formula	case	theory	remark	result
RuCp2 adsorbed on Si(100)-(2×1), with one F on each dimer atom	undissociated, 0.85 molecules/nm²	r2SCAN+rVV10	the gap nearly closes, so it's sensitive to the cell and method	adsorption-induced deformation energy of the surface 0.03 eV; distortion energy of the adsorbate, E$_{dist}$,ads 0.00 eV; interaction energy between the deformed adsorbate and the deformed surface -0.46 eV; dispersion component of the adsorption energy from the nonlocal correlation functional -0.39 eV
adsorbed acetic acid on the bare (0001) surface of ruthenium	undissociated, 0.99 molecules/nm²	r2SCAN+rVV10	-	adsorption-induced deformation energy of the surface 0.05 eV; distortion energy of the adsorbate, E$_{dist}$,ads 0.13 eV; interaction energy between the deformed adsorbate and the deformed surface -1.29 eV; dispersion component of the adsorption energy from the nonlocal correlation functional -0.30 eV
EtNH2 adsorbed on α-cristobalite SiO2(101) with 2.4 OSiMe3 and 2.4 OH per nm²	coverage 0.61 per nm², intact	r2SCAN+rVV10	distant slab atoms move, so it may depend on the cell's size; one of several forms of this termination	adsorption-induced deformation energy of the surface 0.40 eV; distortion energy of the adsorbate, E$_{dist}$,ads 0.00 eV; interaction energy between the deformed adsorbate and the deformed surface -1.29 eV; dispersion component of the adsorption energy from the nonlocal correlation functional -0.34 eV
HF on clean monoclinic ZrO$_2$(-111)	undissociated, 0.75 molecules/nm²	r2SCAN+rVV10	at best metastable, as a reacted form is lower in r2SCAN+rVV10	adsorption-induced deformation energy of the surface 0.25 eV; distortion energy of the adsorbate, E$_{dist}$,ads 0.12 eV; interaction energy between the deformed adsorbate and the deformed surface -0.80 eV; dispersion component of the adsorption energy from the nonlocal correlation functional -0.10 eV; change in vibrational zero-point energy (ZPE) due to adsorption 0.07 eV; top harmonic vibrational wavenumber of the adsorbate 2722 1/cm